Simulation summary

Compound; System; Functional; Remark; Result
O-deficient site (V_O) with added N close to the a-HfO2/a-InGa3Zn2O8 interface; z = 2.0 Å into amorphous HfO2, with z = 0 at interface 1; HISS; "one site in one model; includes a wider rearrangement of the stack; a lower state of another sort isn't counted; a lower structure may be missing; the defect moves or rebonds away from this site; not checked against measurements"; "defect passivation energy, N2 molecule reference, mid-gap Fermi level of amorphous InGa3Zn2O8 (negative = energy released) -0.43 eV; reaction energy for passivating the defect with NH3 and liberating 3/2 H2, Fermi level at the middle of the amorphous InGa3Zn2O8 band gap (exothermic negative) 0.79 eV"
O-deficient site (V_O) with added N close to the a-Al2O3/a-InGaZnO4 interface; z = 1.4 Å into amorphous Al2O3, with z = 0 at interface 2; HSE06; "one site in one model; a nearby site is lower; a lower state of another sort isn't counted; a lower structure may be missing; the passivant doesn't stay bonded at the defect; includes a wider rearrangement of the stack; an unsure charge correction; not checked against measurements"; "defect passivation energy, N2 molecule reference, mid-gap Fermi level of amorphous InGaZnO4 (negative = energy released) 1.65 eV; reaction energy for passivating the defect with NH3 and liberating 3/2 H2, Fermi level at the middle of the amorphous InGaZnO4 band gap (exothermic negative) 2.76 eV"